First-principles data

Ba1 La1 S4 Sc2 Se2 Tl1 [Cmmm] was studied in HSE, where its lattice thermal conductivity κ_a at room temperature (Boltzmann transport, HSE06 hybrid functional) equals 0.53 W/m·K, its BTE-calculated LTC along the b axis at room temperature using HSE06 equals 1.31 W/m·K, its κ_L along c at room temperature (HSE06, phonon BTE) equals 1.33 W/m·K, its MFP below which phonons contribute 50% of κ_lat at room temperature (HSE06, BTE) equals 2.3 nm, its average lattice thermal conductivity without isotope scattering at room temperature from the Boltzmann transport equation using HSE06 equals 1.06 W/m·K and its fraction of the scattering of heat-carrying phonons arising from four-phonon (4ph) processes in an HSE06 Boltzmann transport calculation at room temperature equals 14.4 %.

Within GW (G0W0@HSE06), Ba1 Ge1 Hg1 Sr1 [F-43m] (start: HSE06) is found to have a computed energy gap of 0.24 eV.

Within r²SCAN, Nb3Be2Ge2 [Immm] (spin-orbit: if heavy) is found to have a minimum over directions of the phonon-limited resistivity ρ at room temperature (r2SCAN, with SOC correction if any) of 23.38 micro-ohm cm, a ratio of worst-direction to best-direction resistivity in r2SCAN, after any SOC correction of 1.18, a Ziman resistivity ρ_e-ph at T = 77 K (r²SCAN plus SOC correction, if any) of 3.11 micro-ohm cm, a (1/ρ)(dρ/dT) of the phonon-limited resistivity at room temperature in r2SCAN with any SOC correction of 0.387 % per K, a Drude relaxation time at room temperature (r2SCAN, with any spin-orbit correction) of 12.6 fs and a r²SCAN intraband plasma frequency with spin-orbit coupling correction, if any of 3.92 eV.

garnet-type La3Sc2Ga3O12 (temperature: 300) was studied in r²SCAN, where its r2SCAN-BTE phonon thermal conductivity at room temperature, maximised over all directions equals 6.80 W/m·K, its Tr(κ_L)/3 of the isotopically pure material at room temperature (BTE, r2SCAN functional) equals 6.84 W/m·K, its four-phonon scattering fraction for heat-carrying modes at room temperature from the Boltzmann transport equation with r2SCAN equals 3.0 %, its Λ at κ_cum/κ_L = 0.5 (r2SCAN phonon BTE, 300 K) equals 189.8 nm, its lattice thermal conductivity κ_a at room temperature from r2SCAN BTE calculations equals 6.80 W/m·K and its κ_ph(300 K) parallel to b from the Peierls–Boltzmann equation at the r²SCAN level equals 6.80 W/m·K.

LiAsP2O7 [C2] was studied in HSE06, on the structure from r²SCAN, of the electrons alone, at long wavelengths, where its HSE06 birefringence equals 0.079 and its refractive index n (HSE06) equals 1.780.

Within r²SCAN+rVV10, S5 Sb1 Se1 [P1] is found to have a compression modulus of 9 GPa.

Within r²SCAN+rVV10, Ag1 Cu2 Ta1 Te4 [P-42m] is found to have an enthalpy of formation of -0.27 eV per atom.

Ca2 Cl2 O2 [C2/m] was studied in r²SCAN+rVV10, where its magnetic moment equals 0.00 μ_B/atom.

Within r²SCAN, ScTaO4 [Cmmm] is found to have a compression modulus of 208 GPa.

Ba6PtHf5O18 [R-3m] was studied in the Bethe-Salpeter equation (on r²SCAN's bands), where its BSE-calculated electron–hole binding energy of the lowest-lying spin-singlet exciton equals 1.903 eV, its energy difference ΔE between the first non-dark singlet state and the lowest singlet state equals 1549 meV and its ΔE_ST equals 383.1 meV.

Pr2IBrCl4 [Pm] was studied in HSE (remark: 4f levels left out), where its computed E_g (direct) equals 4.46 eV.

MgTe [R-3m] (temperature: 900, bands: hse06, carriers: electrons, doping: 19) was studied in strained cells' levels (r²SCAN, without spin-orbit coupling), where its electron deformation potential equals 1.6 eV.

Within strained cells' stresses (r²SCAN+rVV10), As1 Cu1 Li1 P3 [P21] (temperature: 600, bands: hse06, carriers: holes, doping: 19) is found to have an input longitudinal modulus for the AMSET calculation of 119 GPa.

Ga2 In1 N3 [Imm2] was studied in r²SCAN+rVV10, where its compression modulus equals 178 GPa.

Au3Si4P4H [R3m] (gap: HSE06) was studied in Meep, on r²SCAN with the gap of HSE06, where its best focus (BF) difference between two pitches on the photomask equals 6.3 nm and its dense-line contrast of the mask equals 93.9 %.

Within r²SCAN, the (201) surface of AgInS2 [P41212] is found to have a surface formation energy of 0.41 J m-2.